r2SCAN+rVV10 predicts that Sr2Bi2Te5 in P-3m1 has a crystallographic density Dx of 6.32 g/cm^3, a signed distance to the hull of all other phases (positive above) of 36 meV atom⁻¹ and a cohesive energy of 3.41 eV per atom.
r2SCAN, from the optical spectrum gives ScTcSn4 in #140 a free-carrier plasma energy of 2.53 eV.
r2SCAN+rVV10 predicts that CuAlTe2 in #122 has a theoretical E_gap of 1.7 eV. Measurements on it find a band gap of 2.06 eV (approximate).
r2SCAN meta-GGA gives K2NaTiOF5 in I4 a mean atomic volume of 14 Å^3/atom.
r2SCAN+U gives NaGdTiO4 in #57 an E_form of -3.2 eV per atom.
r2SCAN+rVV10 gives TaVC in #156 a crystallographic density Dx of 11.00 g/cm^3, a signed distance to the hull of all other phases (positive above) of 58 meV atom⁻¹, a cohesive energy of 7.59 eV per atom and a density of states at the Fermi level of 0.29 per eV per atom.
HSE06 hybrid DFT predicts that GdTaO4 in P2/c has a thermal-conductivity-weighted median phonon mean free path at room temperature from HSE06 BTE calculations of 25.7 nm and a four-phonon scattering rate normalized to the total rate for heat-carrying phonons at room temperature (BTE at the HSE06 level) of 4.8 %.
r2SCAN meta-GGA predicts that Hf2PtCu in #225 has an E_form of -0.6 eV per atom.
Boltzmann equation in PET-OMat, on a structure that the potential relaxed and DFT didn't gives MgPdTe in F-43m (temperature: 300) (remark: without scattering by electrons; metallic, and in good metals electrons carry most of the heat; the lattice part leaves out scattering by electrons, so may be too high) a mean LTC at room temperature (phonon Boltzmann equation, machine-learned force field) of 2.80 W/m-K, a largest principal value of the lattice thermal conductivity tensor at room temperature (machine learning interatomic potential, phonon BTE) of 2.80 W/m-K, a lowest directional lattice thermal conductivity at room temperature from the Boltzmann transport equation with a machine-learning interatomic potential of 2.80 W/m-K, a MLIP-based Boltzmann-transport lattice thermal conductivity anisotropy (highest/lowest direction) at room temperature of 1.00, a direction-averaged LTC in the isotopically pure limit at room temperature (MLP-based phonon BTE) of 2.83 W/m-K and a κL along a at room temperature (MLIP, BTE) of 2.80 W/m-K.
Boltzmann equation in the hybrid HSE06 predicts that SrSc2O4 in #63 (temperature: 300) has a direction-averaged lattice thermal conductivity κ_lat at room temperature from the HSE06 phonon BTE of 8.29 W/m-K, a smallest principal value of the HSE06 BTE lattice thermal conductivity tensor at room temperature of 6.65 W/m-K, a HSE06 Boltzmann-transport lattice thermal conductivity anisotropy (highest/lowest direction) at room temperature of 1.61, an average fractional linewidth Γ/ω at room temperature from the HSE06 phonon BTE of 2.05 % and an off-diagonal fraction κOD/κL at room temperature from phonon Boltzmann transport at the HSE06 level of 5.42 %.
Eliashberg theory (on r2SCAN's linear response, with PBEsol's spin-orbit correction) predicts that Hf2ZrO in #9 has a Sommerfeld constant from r2SCAN with any spin-orbit coupling correction included of 3.04 mJ/(mol K²), an anisotropic Eliashberg Tc with the r2SCAN functional (incl. SOC correction, if any) of 0.0 K, a λ of 0.21, a superconducting transition temperature from isotropic Eliashberg theory of 0.0 K, a λep⟨(ħω)²⟩ in r²SCAN, including any correction for spin–orbit coupling of 107 meV² and a logarithmic average phonon frequency ω_log in r2SCAN, including any spin-orbit correction of 16.4 meV.
r2SCAN+U predicts that LiMnVF6 in P321 has a largest atomic magnetic moment of 4.25 Bohr magnetons, a magnetisation μ0M of 0.48 T and a min(E_non-FM) − EFM of -4 meV per magnetic atom.
r2SCAN+D4 gives GeTe (010) in #63 a workfunction of 4.5 eV. As measured, GeTe (R3m) has a work function of 4.8 eV (2e+20 carriers per cm³, p-type, from Al-Al2O3-GeTe junction, tunnelling).
Boltzmann equation in r2SCAN+U gives brannerite-type MnV2O6 in C2/m an off-diagonal share of the phonon thermal conductivity at room temperature in an r2SCAN+U BTE calculation of 12.30 % and a mean phonon Γ/ω at room temperature (r2SCAN+U BTE) of 3.39 %.
AMSET, without screening, in r2SCAN with spin-orbit coupling gives Sr3Ga2As4 in #15 (temperature: 600, carriers: holes, doping: 19) a hole mobility at 600 K (AMSET) of 28 cm²/Vs, a S (AMSET, p = 10¹⁹ cm⁻³, T = 600 K) of 268 μV/K and a maximum p-type power factor at 600 K from AMSET of 3.9 μW/(cm K²).
HSE06 hybrid DFT predicts that Y3AlO6 in #36 (remark: without LO-TO splitting) has a highest Γ-point phonon frequency of 760 cm^-1.
HSE06 hybrid DFT predicts that AlGe3C3N in #6 has a theoretical E_gap of 2.8 eV.
r2SCAN+rVV10 predicts that NaZn4Sb3 in #194 has a theoretical E_gap of 0.0 eV.
r2SCAN+rVV10 predicts that Hg4Te3S in #115 has a crystallographic density Dx of 7.82 g/cm^3, a signed distance to the hull of all other phases (positive above) of 30 meV atom⁻¹, a cohesive energy of 1.85 eV per atom and a density of states at the Fermi level of 0.01 per eV per atom.
Boltzmann equation in r2SCAN predicts that Pb3GeO8 in #71 (remark: without scattering by electrons) has a r2SCAN Boltzmann-transport lattice thermal conductivity anisotropy (highest/lowest direction) at room temperature of 1.32, a lattice thermal conductivity along the least conductive direction at room temperature (BTE, r2SCAN) of 5.34 W/m-K and a mean phonon thermal conductivity at room temperature calculated with the r2SCAN functional of 6.15 W/m-K.
r2SCAN+U predicts that orthorhombic Ni3(AsO4)2 has a thermal-conductivity-weighted median phonon mean free path Λ50 at room temperature (Boltzmann transport, r2SCAN with Hubbard U) of 80.2 nm, a relative weight of four-phonon processes in the scattering of heat-conducting phonons at room temperature (r2SCAN+U Boltzmann transport) of 3.0 % and a r2SCAN+U lattice thermal conductivity at room temperature for a grain size of 50 nm, normalized to the bulk value of 41.9 %.
anisotropic Eliashberg theory in r2SCAN gives Mg2ZrN2 in #164 an anisotropic Eliashberg Tc with the r2SCAN functional (incl. SOC correction, if any) of 0.3 K.
isotropic Eliashberg theory in PBEsol predicts that BaPdGa6 in #123 has a superconducting transition temperature from isotropic Eliashberg theory of 0.5 K.
r2SCAN with the coupling to phonons predicts that V6C2N in #162 has a r2SCAN Sommerfeld coefficient of 13.91 mJ/(mol K²).